PBE0-D3(BJ) predicts that gaseous LuF3 has a Lu-F bond length (central atom to ligand) of 1.965 Å, an intrinsic atomic orbital charge on the central Lu of 1.72 e and a Q_Bader of the central Lu of 2.32 e.